DFT results

crystal & space group & theory & volume [Å³ per atom] \\
\hline
Hf$_4$O & Pm$\bar{3}$m & MACE-MPA-0 (machine-learned potential) & 18 \\